DFT results

InSnSb (P3m1, no. 156) was studied in r2SCAN, where its visible light transmittance of a film 200 nm thick equals 0.00 %, its plasmonic quality factor −ε1/ε2 at 555 nm equals 0.00, its reflectance at 555 nm equals 41 % and its polarization contrast in reflectance at 555 nm equals 1 points.

Within r2SCAN, Ca5GeSi2 (I4/mcm, no. 140) is found to have a visible light transmittance of a film 200 nm thick of 0.00 %, a plasmonic quality factor −ε1/ε2 at 555 nm of 0.00, a reflectance at 555 nm of 48 % and a polarization contrast in reflectance at 555 nm of 4 points.

Cu2HgGeTe4 (I-4, no. 82) was studied in r2SCAN, where its visible light transmittance of a film 200 nm thick equals 0.00 %, its plasmonic quality factor −ε1/ε2 at 555 nm equals 0.00, its reflectance at 555 nm equals 39 % and its polarization contrast in reflectance at 555 nm equals 1 points.